Computed values

ordered K0.8Na0.2I (R-3m, no. 166)
functional: r2SCAN+rVV10 shifted to the HSE06 gap
direct absorption edge (α = 1 μm⁻¹): 4.94 eV
computed onset–gap separation (E_onset − E_gap): 0.03 eV
direct absorption edge (α = 10 μm⁻¹): 5.78 eV
α_dir(589 nm): 0.00 per μm
ideal solar cell efficiency η (thickness L = 0.5 μm, direct absorption): 0.0 %

Cs2TlTaO4 (Imm2)
functional: r2SCAN shifted to the HSE06 gap
direct absorption edge (α = 1 μm⁻¹): 5.13 eV
computed onset–gap separation (E_onset − E_gap): 0.36 eV
direct absorption edge (α = 10 μm⁻¹): 5.15 eV
α_dir(589 nm): 0.00 per μm
ideal solar cell efficiency η (thickness L = 0.5 μm, direct absorption): 0.0 %

Y6Al2SiS14 (P3, no. 143)
functional: r2SCAN shifted to the HSE06 gap
direct absorption edge (α = 1 μm⁻¹): 3.60 eV
computed onset–gap separation (E_onset − E_gap): 0.17 eV
direct absorption edge (α = 10 μm⁻¹): 4.03 eV
α_dir(589 nm): 0.00 per μm
ideal solar cell efficiency η (thickness L = 0.5 μm, direct absorption): 0.8 %

Cs2LiRh3F12 (R-3m, no. 166)
functional: r2SCAN shifted to the HSE06 gap
direct absorption edge (α = 1 μm⁻¹): 3.53 eV
computed onset–gap separation (E_onset − E_gap): 0.07 eV
direct absorption edge (α = 10 μm⁻¹): 3.75 eV
α_dir(589 nm): 0.00 per μm
ideal solar cell efficiency η (thickness L = 0.5 μm, direct absorption): 1.2 %

Na2Ag2MnCl6 (C2/m, no. 12)
functional: r2SCAN+U+rVV10 shifted to the HSE06 gap
direct absorption edge (α = 1 μm⁻¹): 4.89 eV
computed onset–gap separation (E_onset − E_gap): 0.85 eV
direct absorption edge (α = 10 μm⁻¹): 5.51 eV
α_dir(589 nm): 0.00 per μm
ideal solar cell efficiency η (thickness L = 0.5 μm, direct absorption): 0.0 %

Mg30CrVO32 (P4/mmm, no. 123)
functional: r2SCAN+U shifted to the HSE06 gap
direct absorption edge (α = 1 μm⁻¹): 5.31 eV
computed onset–gap separation (E_onset − E_gap): 2.46 eV
direct absorption edge (α = 10 μm⁻¹): 7.23 eV
α_dir(589 nm): 0.00 per μm
ideal solar cell efficiency η (thickness L = 0.5 μm, direct absorption): 0.1 %

AlAsS4 (P-42c)
functional: r2SCAN+rVV10 shifted to the HSE06 gap
direct absorption edge (α = 1 μm⁻¹): 3.36 eV
computed onset–gap separation (E_onset − E_gap): 0.28 eV
direct absorption edge (α = 10 μm⁻¹): 3.47 eV
α_dir(589 nm): 0.00 per μm
ideal solar cell efficiency η (thickness L = 0.5 μm, direct absorption): 1.8 %

ZnVO3 (P-1, no. 2)
functional: r2SCAN+U shifted to the HSE06 gap
direct absorption edge (α = 1 μm⁻¹): 2.86 eV
computed onset–gap separation (E_onset − E_gap): 0.12 eV
direct absorption edge (α = 10 μm⁻¹): 3.19 eV
α_dir(589 nm): 0.00 per μm
ideal solar cell efficiency η (thickness L = 0.5 μm, direct absorption): 5.9 %

C8H14O6 (P21, no. 4)
functional: r2SCAN+rVV10 shifted to the HSE06 gap
direct absorption edge (α = 1 μm⁻¹): 5.98 eV
computed onset–gap separation (E_onset − E_gap): 0.15 eV
direct absorption edge (α = 10 μm⁻¹): 6.91 eV
α_dir(589 nm): 0.00 per μm
ideal solar cell efficiency η (thickness L = 0.5 μm, direct absorption): 0.0 %

K3La2YS6 (C2/m, no. 12)
functional: r2SCAN+rVV10 shifted to the HSE06 gap
direct absorption edge (α = 1 μm⁻¹): 3.76 eV
computed onset–gap separation (E_onset − E_gap): 0.34 eV
direct absorption edge (α = 10 μm⁻¹): 3.90 eV
α_dir(589 nm): 0.00 per μm
ideal solar cell efficiency η (thickness L = 0.5 μm, direct absorption): 0.4 %

KAl3Ge2O9 (P63/mmc, no. 194)
functional: r2SCAN shifted to the HSE06 gap
direct absorption edge (α = 1 μm⁻¹): 6.08 eV
computed onset–gap separation (E_onset − E_gap): 0.29 eV
direct absorption edge (α = 10 μm⁻¹): 6.42 eV
α_dir(589 nm): 0.00 per μm
ideal solar cell efficiency η (thickness L = 0.5 μm, direct absorption): 0.0 %

Rb2BiMoO4(PO4) (Ibca, no. 73)
functional: r2SCAN shifted to the HSE06 gap + spin-orbit coupling
direct absorption edge (α = 1 μm⁻¹): 4.62 eV
computed onset–gap separation (E_onset − E_gap): 0.14 eV
direct absorption edge (α = 10 μm⁻¹): 4.65 eV
α_dir(589 nm): 0.00 per μm
ideal solar cell efficiency η (thickness L = 0.5 μm, direct absorption): 0.0 %

NiP2TeO8 (P21/m, no. 11)
functional: r2SCAN+U shifted to the HSE06 gap
direct absorption edge (α = 1 μm⁻¹): 5.03 eV
computed onset–gap separation (E_onset − E_gap): 0.05 eV
direct absorption edge (α = 10 μm⁻¹): 5.58 eV
α_dir(589 nm): 0.00 per μm
ideal solar cell efficiency η (thickness L = 0.5 μm, direct absorption): 0.0 %

Sr2Zn(SeO3)3 (P-1, no. 2)
functional: r2SCAN shifted to the HSE06 gap
direct absorption edge (α = 1 μm⁻¹): 5.51 eV
computed onset–gap separation (E_onset − E_gap): 0.07 eV
direct absorption edge (α = 10 μm⁻¹): 5.96 eV
α_dir(589 nm): 0.00 per μm
ideal solar cell efficiency η (thickness L = 0.5 μm, direct absorption): 0.0 %

K5AsS4Cl2 (Amm2)
functional: r2SCAN+rVV10 shifted to the HSE06 gap
direct absorption edge (α = 1 μm⁻¹): 3.85 eV
computed onset–gap separation (E_onset − E_gap): 0.54 eV
direct absorption edge (α = 10 μm⁻¹): 4.37 eV
α_dir(589 nm): 0.00 per μm
ideal solar cell efficiency η (thickness L = 0.5 μm, direct absorption): 0.6 %

Zn3SnF8 (Cm, no. 8)
functional: r2SCAN shifted to the HSE06 gap
direct absorption edge (α = 1 μm⁻¹): 5.50 eV
computed onset–gap separation (E_onset − E_gap): 0.49 eV
direct absorption edge (α = 10 μm⁻¹): 5.64 eV
α_dir(589 nm): 0.00 per μm
ideal solar cell efficiency η (thickness L = 0.5 μm, direct absorption): 0.0 %